DFT results

With transition-state theory on HSE06-D3(BJ)//r2SCAN+rVV10, we obtain for the etch step (*O)SiF3 + Cl2(g) → *OCl + SiClF3(g) (Cl2 breaking the last Si-O back bond; once the site has reacted with 1 HF) on α-quartz SiO$_{2}$(0001) surface with 9.7 geminal OH groups per nm² (1.44 nm² cell) (remark: r2SCAN+rVV10 missed its lab check on barriers; a lower path may exist) a log10 of the rate of passage through the TS in s⁻¹ per free site from the gas-phase reactant at 1 Torr and 25 °C of -51.1, a log10 of the rate of passage through the TS in s⁻¹ per free site from the gas-phase reactant at 1 Torr and 250 °C of -28.5, a log10 of the rate of passage through the TS in s⁻¹ per free site from the gas-phase reactant at 1 Torr and 600 °C of -16.3, a log₁₀ of the surface reaction rate constant k (s⁻¹) from the adsorbed state at 25 °C of -44.5 and a log₁₀ of the surface reaction rate constant k (s⁻¹) from the adsorbed state at 250 °C of -20.7.
With transition-state theory on rev-vdW-DF2//r2SCAN+rVV10, we obtain for the etch step (*Si)3SiH + CF2(g) → (*Si)2SiH-CF2-*Si (CF2 inserting into the Si-Si back bond) on Si(111), with one H on each top Si atom (1.15 nm² cell) (remark: r2SCAN+rVV10 missed its lab check on barriers) a lg(r/s⁻¹) per free surface site at 25 °C, starting from the gas at a pressure of 1 Torr of -5.9, a lg(r/s⁻¹) per free surface site at 250 °C, starting from the gas at a pressure of 1 Torr of -3.0, a lg(r/s⁻¹) per free surface site at 600 °C, starting from the gas at a pressure of 1 Torr of -1.3 and a log10 k (k in s⁻¹) at 25 °C, starting from the adsorbed state of 2.6.
Calculations on the etch step (*Ge)2(*GeF)SiF + HF(g) → (*Ge)(*GeF)SiF2 + *GeH (HF breaking the Si-Ge back bond) on F-covered Si$_{0.5}$Ge$_{0.5}$(100) surface (2×1, 1 F on each dimer atom) (at the Si that starts bonded to F at 1.59, Ge at 2.38, Ge at 2.38 and Ge at 2.46 Å, whose 2.38 Å bond breaks, 1.22 nm² cell) with transition-state theory on r2SCAN+rVV10 (remark: this method missed its lab check on barriers; one random arrangement of the alloy) yield a log10 of the rate of passage through the TS in s⁻¹ per free site from the gas-phase reactant at 1 Torr and 25 °C of -12.5, a log10 of the rate of passage through the TS in s⁻¹ per free site from the gas-phase reactant at 1 Torr and 250 °C of -6.0, a log10 of the rate of passage through the TS in s⁻¹ per free site from the gas-phase reactant at 1 Torr and 600 °C of -2.4, a log₁₀ of the surface reaction rate constant k (s⁻¹) from the adsorbed state at 25 °C of -11.9, a log₁₀ of the surface reaction rate constant k (s⁻¹) from the adsorbed state at 250 °C of -1.4 and a log₁₀ of the surface reaction rate constant k (s⁻¹) from the adsorbed state at 600 °C of 4.2.